First-principles data

r2SCAN+SOC run on orthorhombic Nb3WMo2 (No. 74), (001) facet, 13.6 Å film finished: calculated E_g = 0.00 eV